Simulation summary

Calculations on an extra Ta atom in amorphous Ni55W45 (relaxed from the largest voids, mean over sites) with RPBE on r2SCAN geometries (remark: the same calculation in r2SCAN missed its lab check; a learned potential made the glass; single hops understate the barrier to diffusion) yield a lowest single-hop migration barrier of 2.29 eV.
With r2SCAN+rVV10//rev-vdW-DF2, we obtain for the reaction Ir(C2H4)2(Cp)* + H* → Ir(C2H4)2* + CpH* on Ir(211) precovered with 5.5 H per nm² (1.82 nm² cell) (remark: the same calculation in rev-vdW-DF2 missed its lab check on clean surfaces' barriers; the clean surface was searched harder than the layer; an earlier saddle may be higher; the clean surface's cell may differ in width; the clean surface's value is doubtful) a transition-state destabilisation relative to the clean surface, both energies referenced to the gas (positive = less stable) of 0.90 eV.
Calculations on silicon carbide (SiC) (P6₃mc, #186) (6H polytype, [10-10] uniaxial tension, all other stress components zero) with DFT (r2SCAN) yield a minimum eigenvalue of the acoustic tensor at 15% tensile strain of 97.3 GPa.
With r2SCAN+rVV10, we obtain for a (010)-cut slab of θ-Al₂O₃ (C2/m) with 10 cationic layers and vacuum on both sides (Miller indices referred to a 11.8 × 2.9 × 5.6 Å cell, 3 HF adsorbed per 64 Å² surface cell on each side) (remark: not checked against measurements; sensitive to the arrangement of H; the k-mesh can miss a band edge) a depth of the bulk conduction band minimum below the mean vacuum level of the two faces of 2.71 eV.